| Crystal | Space group | System | Method | Remark | ΔEf [eV] |
|---|---|---|---|---|---|
| TaIr7 | Fm-3m | neutral Ir vacancy (next to 10 Ir and 2 Ta), 32-atom cell, Ta-rich | OFR2 | doubtful: it includes the strain energy of another functional's geometry | 1.99 |
| MgCu₆Al | #187 | neutral point defect V_Cu (site 2 of 2), relative to the pure elements, supercell of 24 atoms | DFT-PBEsol | - | 0.86 |